Computed values

crystal & space group & functional & result \\
\hline
Ni$_{2}$PdPt$_{3}$ & No. 123 & r2SCAN + spin-orbit coupling & μ$_{orb}$ of Ni (spins ∥ c) 0.036 μ_B; μ$_{orb}$ of Pd (spins ∥ c) 0.028 μ_B; orbital moment μ$_{L}$ of Ni with magnetisation parallel to [110] 0.006 μ_B; orbital moment μ$_{L}$ of Pd with magnetisation parallel to [110] -0.009 μ_B \\
FeGeHf$_{2}$ & No. 11 & r2SCAN + spin-orbit coupling & orbital moment of Fe with magnetisation in the [1 0 −0.54] direction 0.061 μ_B \\
CaCu$_{4}$Rh$_{2}$ & No. 139 & r2SCAN + spin-orbit coupling & μ$_{orb}$ of Rh (spins ∥ c) 0.035 μ_B; rhodium orbital moment m$_{orb}$ for S ∥ a 0.065 μ_B \\
CoLaNiP$_{2}$ & No. 119 & r2SCAN + spin-orbit coupling & μ$_{orb}$ of La (spins ∥ c) 0.006 μ_B; lanthanum orbital moment m$_{orb}$ for S ∥ a 0.005 μ_B \\
CrNb$_{3}$Se$_{6}$ & No. 182 & r2SCAN + spin-orbit coupling & μ$_{orb}$ of Se (spins ∥ c) 0.001 μ_B; orbital moment μ$_{L}$ of Cr with magnetisation parallel to [120] 0.019 μ_B; orbital moment μ$_{L}$ of Se with magnetisation parallel to [120] 0.003 μ_B \\
MgCrRh4In2 & P4/mmm & r2SCAN + spin-orbit coupling & μ$_{orb}$ of Cr (spins ∥ c) 0.008 μ_B; chromium orbital moment m$_{orb}$ for S ∥ a 0.006 μ_B \\
FeRh$_{6}$Ti & No. 123 & r2SCAN + spin-orbit coupling & μ$_{orb}$ of Fe (spins ∥ c) 0.058 μ_B; iron orbital moment m$_{orb}$ for S ∥ a 0.057 μ_B \\
Ca3Cr2O7 & I4/mmm & r2SCAN + spin-orbit coupling & μ$_{orb}$ of Cr (spins ∥ c) -0.032 μ_B; orbital moment μ$_{L}$ of Cr with magnetisation parallel to [110] -0.026 μ_B \\